[r2SCAN meta-GGA] Hf2ZrSi2 [P4/mbm]: volume = 18.2 Å³/atom
[r2SCAN meta-GGA] SrZnSi [I4_1md]: volume = 23.6 Å³/atom
[r2SCAN meta-GGA] CdSnSe2 [Cmc21]: volume = 30.2 Å³/atom
[HSEsol] Mg11Hg4GeTe16 [C222]: energy of formation = -0.73 eV/atom
[r2SCAN+rVV10] Hg2SnS4 [I-4]: shear modulus = 16 GPa, Young's modulus = 42 GPa
[r2SCAN+rVV10] zinc-blende InSb [F-43m]: shear modulus = 22 GPa, Young's modulus = 58 GPa; vs expt.: shear modulus = 24.2 GPa (zincblende, isotropic polycrystal average), Young's modulus = 61.9 GPa (zincblende, isotropic polycrystal average)
[r2SCAN meta-GGA] CsTh2Te2S(0001) slab [P-3m1]: surface energy = 0.34 J/m2
[r2SCAN meta-GGA] calcium orthostannate (Ca2SnO4) [Pbam], (111) slab: adsorption energy of H2O by r2SCAN = -1.12 eV
[r2SCANh] ReIn7Ga24P32 [P-43m]: net moment = 0.00 μB/atom
[r2SCAN meta-GGA] PdAu2 [Immm]: bulk modulus = 165 GPa
[r2SCAN meta-GGA] Sc8Hf2N9 [P-1]: volume = 12.1 Å³/atom
[r2SCAN+rVV10] MoB6O12 [R-3]: energy of formation = -2.38 eV/atom
[HSE06 hybrid DFT] Cr11V4O24 [R3]: largest atomic moment = 2.43 μB, magnetisation = 0.12 T, lead of parallel spins over the best other order = -31 meV per magnetic atom
[r2SCAN+rVV10] Mo3Se2S20 [P1]: bulk modulus = 19 GPa
[RPBE] LaThCN(001) slab [P4/nmm], slab: large: adsorption energy of H by RPBE = -0.19 eV
[r2SCAN+rVV10] half-Heusler TiNiGe [F-43m]: density = 6.77 g/cm³, energy above competing phases = -132 meV/atom, cohesive energy = 5.38 eV/atom; vs expt.: TiNiGe (NiTiSi type, Pnma): density = 7.11 g/cm³ (293 K, X-ray density, X-ray diffraction)
[r2SCAN meta-GGA] BeCO3 [P4122]: bulk modulus = 80 GPa
[r2SCAN meta-GGA] ReAu11Bi6Sb12Te6 [P3]: volume = 26.4 Å³/atom
[r2SCAN meta-GGA] MgSc8(SH)6Se2S8 [C2], (100) surface: surface energy = 0.43 J/m2
[r2SCAN meta-GGA] hexagonal Ni2In [P63/mmc]: net moment = 0.00 μB/atom
[DFT (PBEsol)] TaW3B4(11-1) slab [Pm]: surface energy = 3.09 J/m2
[HSE06 hybrid DFT] Nb11Mo6ReO48 [P1]: computed band gap = 1.18 eV
[r2SCAN meta-GGA] ZrNb5C6 [C2/m] (remark: 100% if the elements aren't told apart): share of the equilibrium shape on its main form of face = 67 %
[r2SCAN meta-GGA] KCa2Ta3O10 [P-1]: flatness of the equilibrium shape = 3.19, share of the equilibrium shape on its main form of face = 66 %, mean surface energy of the equilibrium shape = 0.61 J/m², formation energy of a 5 nm particle = -3.091 eV per atom